We ran DFT-HSE06 on AlBAs2 (No. 160) and found that its computed electronic band gap is 1.17 eV.
We ran PET-MAD-S 1.6 (machine-learned potential) on InSc2N3 (No. 71) (+1.6% biaxial strain in the (010) plane, other dimensions held) and found that its strain energy per atom is 8.380 meV atom⁻¹ and its ⟨σ_∥⟩ (tension positive) is 6.804 GPa.
We ran mBJ on LiCuS (F-43m) and found that its directionally averaged hole effective mass (harmonic mean) is 0.833 m_e.
When CuKCs4O2Se (No. 123) is calculated with DFT-PBEsol, the Hill shear modulus is 8.08 GPa, the VRH Young's modulus is 21.61 GPa, the elastic tensor component C11 is 38.63 GPa, the elastic tensor component C12 is 9.99 GPa and the elastic tensor component C13 is 13.49 GPa.